[PBE+U] VTa2CrO8 (Cmmm, No. 65): formation energy = -2.97 eV/atom